Calculated properties

ferroelectric Pca2_1 ZrO2(001) film sandwiched between Zr(0001) electrodes under short-circuit conditions, 8 cation planes thick, hcp Zr strained to fit the film, abrupt single-domain model, polarization counted from cubic fluorite, planes counted from the interface that the polarization points away from by r2SCAN+rVV10 (remark: not checked against measurements; the electrode is strained by up to 6.2%; an electrode reconstructed) => mean Bader charge per cation in cation plane 1 2.24 e, mean Bader charge per cation in cation plane 2 2.67 e, mean Bader charge per cation in cation plane 3 2.68 e, mean Bader charge per cation in cation plane 4 2.68 e, mean Bader charge per cation in cation plane 5 2.68 e, mean Bader charge per cation in cation plane 6 2.64 e